Simulation summary

When the (10-1) surface of CsTl3In4Se6 in C2/m is calculated with r2SCAN+rVV10 (remark: perhaps lowered by a distortion), the E_surf is 0.4 J/m².
We ran DFT (r2SCAN) on the (331) surface of PtAlSi in F-43m and found that its E_surf is 1.5 J/m².
We ran r2SCAN+U on NiIn2GeO6 in R3 and found that its average volume per atom is 11 Å³/atom.
When GeNbO4 in C2/m is calculated with DFT (r2SCAN), the net magnetization is 0.0 Bohr magnetons per atom.
When MnFe2In3O9 in Cmcm is calculated with r2SCAN+U, by a search for non-collinear orders, the net magnetic moment (non-collinear calculation) is 1.73 μB per formula unit.
When Mo3B in Cmcm is calculated with DFT (r2SCAN), the formation enthalpy is -0.2 eV per atom.
When NiHf2O5 in P-1 is calculated with r2SCAN+U, the calculated direct band gap is 3.24 eV.
We ran DFT (r2SCAN) on the (10-1) surface of Fe2GeO5 in P2/m (remark: may be polar) and found that its E_surf is 1.2 J/m².
We ran r2SCAN+rVV10 on Cu2RuTe3 in Cm and found that its mass density is 8.24 g/cm3, its energy relative to competing phases is 48 meV per atom, its cohesive energy is 3.94 eV per atom and its density of states at the Fermi energy is 0.21 per eV per atom.
When FeAgAl2 in P4/mmm is calculated with DFT (r2SCAN), the average volume per atom is 14 Å³/atom.
We ran r2SCAN+U on the (100) surface of HTB-FeF3 in Cmcm and found that its E_surf is 0.5 J/m².
When TlAgSe in P2_1/m is calculated with DFT (r2SCAN), the calculated direct band gap is 1.03 eV.
When TiVO4(NO3) in Pbca is calculated with r2SCAN+rVV10, the average volume per atom is 14 Å³/atom.
We ran r2SCAN+rVV10 on ZnSi2Bi2 in P3 and found that its mass density is 6.96 g/cm3, its energy relative to competing phases is 78 meV per atom, its cohesive energy is 3.20 eV per atom and its density of states at the Fermi energy is 0.16 per eV per atom.
We ran r2SCAN+rVV10 on MnZn2Ga2P4 in P3m1 and found that its calculated direct band gap is 0.58 eV.
We ran r2SCAN+rVV10 on BiSe2 in C2/m and found that its average volume per atom is 30 Å³/atom.
We ran hybrid DFT (HSE06) on C5H4 in P21/m and found that its calculated direct band gap is 5.12 eV.
When Ba3MgTe4 in P2_1/m is calculated with DFT (r2SCAN), the calculated band-gap energy is 1.9 eV.
When Sn4Si in P-3 is calculated with DFT (r2SCAN), the formation enthalpy is 0.1 eV per atom.
When NaCdBi in F-43m is calculated with r2SCAN+rVV10, the bulk modulus K is 36 GPa.
When Sc2AlN3 in P63/mmc is calculated with DFT (r2SCAN), the mass density is 3.58 g/cm3, the energy relative to competing phases is 239 meV per atom and the cohesive energy is 6.09 eV per atom.
We ran DFT (r2SCAN) on FePd6Au in Fm-3m and found that its formation enthalpy is -0.1 eV per atom.
When the (10-13) surface of La2MnAlSi2 in P-3m1 is calculated with DFT (r2SCAN), the E_surf is 1.1 J/m².
When Ba2Sm2ZnMn2FeO10 in P-4m2 is calculated with r2SCANh (remark: 4f moments left out), the highest magnetic moment on any atom is 3.85 Bohr magnetons and the μ0M is 0.00 T.